Simulation summary

## TiSiO4 (space group I41/amd)
GLLB-SC results
theoretical band gap: 4.9 eV